[DFT-r2SCAN] Mg16Co15SnGe16 (space group I-42m, no. 121): atomic volume = 15.7 Å^3/atom